NaCd2InSe4 (I-42m); PET-MAD-S 1.6 (machine-learned potential); elastic constant C44 15.27 GPa; highest zone-centre vibration of the computed cell 205.8 cm⁻¹; Poisson's ratio (Hill average) 0.375; longitudinal speed of sound in a polycrystal 3.349 km/s; transverse speed of sound in a polycrystal 1.499 km/s; elastic Debye temperature 162.8 K
tetragonal lithium zinc bromide (I-4); SevenNet-l3i5 (machine-learned potential); elastic constant C44 5.54 GPa; highest zone-centre vibration of the computed cell 311.0 cm⁻¹; Poisson's ratio (Hill average) 0.347; longitudinal speed of sound in a polycrystal 2.115 km/s; transverse speed of sound in a polycrystal 1.025 km/s; elastic Debye temperature 112.0 K
Ti3NiCu8 (P-3m1); PET-OMat-S (machine-learned potential); elastic constant C44 40.27 GPa; Poisson's ratio (Hill average) 0.403; longitudinal speed of sound in a polycrystal 4.641 km/s; transverse speed of sound in a polycrystal 1.872 km/s; elastic Debye temperature 269.0 K
HfMoNi6 (P-6m2); PET-OMat-S (machine-learned potential); elastic constant C44 69.20 GPa; Poisson's ratio (Hill average) 0.320; longitudinal speed of sound in a polycrystal 5.453 km/s; transverse speed of sound in a polycrystal 2.804 km/s; elastic Debye temperature 405.2 K
hexagonal ZnCuHf4N2 (P-6m2); PET-MAD-S 1.6 (machine-learned potential); elastic constant C44 66.06 GPa; Poisson's ratio (Hill average) 0.268; longitudinal speed of sound in a polycrystal 4.507 km/s; transverse speed of sound in a polycrystal 2.537 km/s; elastic Debye temperature 340.3 K
rhombohedral Hg5Se3Te2 (R3m); MACE-MPA-0 (machine-learned potential); elastic constant C44 12.35 GPa; Poisson's ratio (Hill average) 0.337; longitudinal speed of sound in a polycrystal 2.775 km/s; transverse speed of sound in a polycrystal 1.375 km/s; elastic Debye temperature 142.6 K
hexagonal CdHgSSe (P63mc); PET-OMat-S (machine-learned potential); elastic constant C44 12.96 GPa; Poisson's ratio (Hill average) 0.354; longitudinal speed of sound in a polycrystal 3.272 km/s; transverse speed of sound in a polycrystal 1.554 km/s; elastic Debye temperature 170.5 K
tetragonal In6P5As (P-4m2); PET-OMAD-S (machine-learned potential); elastic constant C44 40.90 GPa; Poisson's ratio (Hill average) 0.292; Vickers hardness (empirical estimate) 4.585 GPa; longitudinal speed of sound in a polycrystal 4.586 km/s; transverse speed of sound in a polycrystal 2.485 km/s; elastic Debye temperature 279.2 K
rhombohedral CdPdCaBa (R3m); MACE-MPA-0 (machine-learned potential); elastic constant C44 14.33 GPa; Poisson's ratio (Hill average) 0.364; longitudinal speed of sound in a polycrystal 2.486 km/s; transverse speed of sound in a polycrystal 1.148 km/s; elastic Debye temperature 120.5 K
tetragonal AgCsS (P4/nmm); MACE-MPA-0 (machine-learned potential); elastic constant C44 10.24 GPa; Poisson's ratio (Hill average) 0.285; longitudinal speed of sound in a polycrystal 2.566 km/s; transverse speed of sound in a polycrystal 1.408 km/s; elastic Debye temperature 151.2 K
hexagonal Ga3Ag2Ca (P6/mmm); PET-MAD-S 1.6 (machine-learned potential); elastic constant C44 24.71 GPa; Poisson's ratio (Hill average) 0.309; longitudinal speed of sound in a polycrystal 4.035 km/s; transverse speed of sound in a polycrystal 2.121 km/s; elastic Debye temperature 263.6 K
rhombohedral SnScO2 (R-3m); SevenNet-0 (machine-learned potential); elastic constant C44 13.82 GPa; Poisson's ratio (Hill average) 0.314; longitudinal speed of sound in a polycrystal 4.833 km/s; transverse speed of sound in a polycrystal 2.518 km/s; elastic Debye temperature 337.0 K
PdNiBi (P-62m); DFT-HSE06; elastic constant C44 26.07 GPa; Poisson's ratio (Hill average) 0.392; longitudinal speed of sound in a polycrystal 3.521 km/s; transverse speed of sound in a polycrystal 1.486 km/s; elastic Debye temperature 193.9 K
tetragonal SnPt6Nb (P4/mmm); MACE-MPA-0 (machine-learned potential); elastic constant C44 52.58 GPa; Poisson's ratio (Hill average) 0.369; longitudinal speed of sound in a polycrystal 4.084 km/s; transverse speed of sound in a polycrystal 1.858 km/s; elastic Debye temperature 245.5 K
trigonal V5Ta (P-3m1); PET-MAD-S 1.6 (machine-learned potential); elastic constant C44 41.62 GPa; Poisson's ratio (Hill average) 0.391; longitudinal speed of sound in a polycrystal 4.780 km/s; transverse speed of sound in a polycrystal 2.022 km/s; elastic Debye temperature 280.2 K
hexagonal Ga2TeS (P63mc); MACE-MPA-0+D3(BJ) (machine-learned potential); elastic constant C44 11.99 GPa; Poisson's ratio (Hill average) 0.268